According to HSE06 on r2SCAN geometries, an O atom (bonded to 3 In at 2.01 to 2.13 Å) in low-density amorphous structure of InGaZnO4 at 4.75 grams per cubic centimetre (non-defective cell, melt-quench realization 6) (remark: such values missed their lab check; a learned potential made the glass) has a nuclear quadrupole coupling constant C_Q of ¹⁷O of 4.68 MHz.